When amorphous Ga71Mg29 oxide is calculated with r2SCAN+rVV10 (remark: a learned potential made the glass; this method failed its lab check; its conductivities tend to be low), the Allen–Feldman thermal conductivity κAF at 300 K is 0.992 W m-1 K-1 and the thermal diffusivity α at 300 K is 0.381 mm²/s.